DFT results

formula; symmetry; case; functional; remark; result
Ti2CSi; Pmc21; -; r2SCAN+SOC; doubtful: it includes the strain energy of another functional's geometry; formation energy -0.55 eV per atom
CrFe2; Fmmm; -0.5% (001) biaxial strain; PBEsol; -; "lattice constant a 2.845 Å; lattice constant b 3.849 Å; lattice constant c 11.82 Å; density 8.399 g/cm³; mean distance to the nearest neighbour 2.393 Å; shortest distance from Cr to its first shell of neighbours 2.393 Å"
Mg2CdPb; Pmm2; -3% (100) biaxial strain; revPBE; -; calculated band gap 0.00 eV
Co3GaN; Pm-3m; -; LAK; -; "density of states within about 0.2 eV of the Fermi level 0.380 states/eV per atom; spin polarisation near the Fermi level -11.19 %; largest spin moment on one atom 1.333 μB"
Hf2SSe3; Cm; -; PBE; doubtful; electron effective mass 0.45 electron masses
MnNi; Amm2; +3% [010] uniaxial strain, lateral dimensions fixed; PBEsol; -; "mean distance to the nearest neighbour 2.476 Å; shortest distance from Mn to its first shell of neighbours 2.476 Å; longest distance from Mn to its first shell of neighbours 2.583 Å"
BaSrO20; P422; -; PBE+D3(BJ); -; calculated band gap 0.00 eV
BaAl2ZrO6; I-42m; -; PBEsol; -; calculated band gap 2.99 eV
AuAg3Sn4; C2/m; -; PET-OMat-S (machine-learned potential); doubtful: it relaxed to a cell whose proportions differ from the given one's by over 8%; volume 24.0 Å³ per atom
MnPbCl6; R3; -; rev-vdW-DF2; -; volume 25.5 Å³ per atom
K2NaCl3; I4/mmm; -1% (001) biaxial strain; PBE; -; strain normal to the (001) plane 0.376 %
AlBN2; -; sheet; PBE0@PBE; -; ionization energy 6.67 eV